Computed values

La2MgRh2 (space group No. 71) by r²SCAN => permittivity at 633 nm (ε1) 2.9, permittivity at 633 nm (ε2) 17
Al3Au2PdZr3 (space group No. 189) by r²SCAN => nearest neighbours (Au–Al) 2.62 Å, nearest neighbours (Pd–Al) 2.64 Å, nearest neighbours (Zr–Pd) 2.81 Å
LaIr3Ga4 (space group P4/mmm) by r²SCAN => mean Bader charge (La) 1.67 e, mean Bader charge (Ir) -1.34 e, mean Bader charge (Ga) 0.58 e
CrMo6W (space group No. 123) by r²SCAN => sizes of spin moments (with spin-orbit coupling, Cr) 1.28 μB, net spin moment (with spin-orbit coupling) 0.42 μB per formula unit